Calculated properties

[AM05] Cu5LaBa2S6 in C2/m, monoclinic, Sb dopant on a S site (Sb(S)) (3-fold site), substitution level 1/12 (remark: doubtful: it includes the strain energy of another functional's geometry): substitution energy = 2.23 eV
[PBEsol+DMFT] GaRhZrMg in F-43m, cubic: largest lasting moment of a d shell in the paramagnet = 0.061 μB, largest instantaneous moment of a d shell = 1.184 μB, mass enhancement of the quasiparticles = 1.051
[mBEEF] PtMn3 in Pm-3m, cubic, (111) face, 8.3 Å slab (remark: doubtful): work function = 4.78 eV
[r2SCAN] W2Nb2Ge3Si5 in Pmm2, orthorhombic, neutral Nb on the W site (Nb(W)) (next to 6 Ge and 4 Si), 24-atom supercell: density of states within about 0.4 eV of the Fermi level = 0.253 states/eV per atom
[PET-OMAD-S (machine-learned potential)] Sn3NbS8, Sb dopant on a Nb site (Sb(Nb)) in a sheet, substitution level 1/4: substitution energy = 1.85 eV
[HSE06+D3(BJ)] Hf2TeSe5 in Pm: volume = 23.2 Å³/atom
[HSE06] TiNd2MgO6 in P21/c, monoclinic: largest spin moment on one atom = 2.822 μB
[SevenNet-0 (machine-learned potential)] Mo2TiHfN2 in Pm, monoclinic, neutral Hf on the Ti site (Hf(Ti)), 24-site supercell, all Δμ = 0 relative to the elemental phases: formation energy = 0.28 eV